Task: estimate the r2SCAN meta-GGA result for the (11-2) surface of VCrCo2Si2 [P21/m].
Answer: surface energy σ 2.37 J/m²

Q: What does r2SCAN meta-GGA give for a (110) slab of Mg3MoN4 [#12] (remark: perhaps lowered by a distortion)?
A: The surface energy σ is 1.10 J/m².

Task: estimate the r2SCAN+rVV10 result for the (10-1) surface of CuFe2SnC2O4F12 [C2/c] (remark: may be polar).
Answer: surface energy σ 0.51 J/m²

Q: What does r2SCAN meta-GGA give for a (310) slab of MoAl12 [#204]?
A: The surface energy σ is 1.26 J/m².

Task: estimate the r2SCAN+rVV10 result for a (101) slab of Cr2Se2IBr [#44].
Answer: surface energy σ 0.49 J/m²

Q: What does r2SCAN+rVV10 give for a (100) slab of TaOI2Br [#8]?
A: The surface energy σ is 0.16 J/m².

Q: What does r2SCAN meta-GGA give for a (311) slab of TiTaMn6 [#225]?
A: The surface energy σ is 1.97 J/m².

Task: estimate the r2SCAN+rVV10 result for a (01-11) slab of CuSbSe2 [#156].
Answer: surface energy σ 0.36 J/m²

Task: estimate the r2SCAN+rVV10 result for a (331) slab of In8SbAs7 [#216].
Answer: surface energy σ 0.80 J/m²

Q: What does r2SCAN meta-GGA give for the (10-1) surface of KNaTi2Te4 [P2/c]?
A: The surface energy σ is 0.20 J/m².

Q: What does r2SCAN meta-GGA give for a (0001) slab of TcAlC2 [#194]?
A: The surface energy σ is 2.55 J/m².

Q: What does r2SCAN+rVV10 give for a (11-20) slab of AsTeCl [#158] (remark: perhaps lowered by a distortion)?
A: The surface energy σ is 0.44 J/m².

Q: What does r2SCAN+rVV10 give for the (010) surface of Cu2MgSnS4 [Pmn21]?
A: The surface energy σ is 0.37 J/m².

Task: estimate the r2SCAN meta-GGA result for the (11-20) surface of KPF6 [R-3].
Answer: surface energy σ 0.13 J/m²

Task: estimate the r2SCAN meta-GGA result for a (331) slab of WRe [#227].
Answer: surface energy σ 3.40 J/m²

Task: estimate the r2SCAN meta-GGA result for the (001) surface of MoMn [Cmme].
Answer: surface energy σ 1.37 J/m²

Q: What does r2SCAN meta-GGA give for a (0001) slab of Cs4CI3 [#166]?
A: The surface energy σ is 0.15 J/m².

Q: What does r2SCAN+rVV10 give for the (010) surface of C26H26O2N10S14 [P-1]?
A: The surface energy σ is 0.15 J/m².

Q: What does r2SCAN meta-GGA give for the (100) surface of ScGaAl2O6 [Cm]?
A: The surface energy σ is 0.70 J/m².

Q: What does DFT (PBEsol) give for a (103) slab of YFe2B2 [#139]?
A: The surface energy σ is 2.33 J/m².

Task: estimate the r2SCAN meta-GGA result for a (2-21) slab of Na4Ni5O10 [#2].
Answer: surface energy σ 0.59 J/m²

Task: estimate the r2SCAN+rVV10 result for a (102) slab of HgBeSe2 [#122].
Answer: surface energy σ 0.46 J/m²

Q: What does r2SCAN meta-GGA give for a (011) slab of MgMn2B4 [#71]?
A: The surface energy σ is 2.35 J/m².

Q: What does r2SCAN meta-GGA give for a (10-14) slab of Ta9Ir2Cu [#165]?
A: The surface energy σ is 2.89 J/m².